Simulation summary

According to r2SCAN+D3(BJ), InGa3Te4 in P3m1 has a hole mass (harmonic mean over directions) of 0.167 m_e.